[r²SCAN+rVV10] Sn2CN2O in Pccn, Cl replacing O (Cl_O), on 1 of 8 sublattice sites (remark: doubtful: it includes the strain energy of another functional's geometry): substitution energy E_sub = 3.25 eV